Computed values

orthorhombic MgB2C2 (space group Pnnm, orthorhombic), at 15 gigapascals / r2SCAN / lowest ω_opt(Γ) (< 0 if imaginary) 177.6 1/cm / mean κ_lat (T = 300 K) 69.00 W/mK / average lattice thermal conductivity of the isotopically pure crystal at room temperature 79.39 W/mK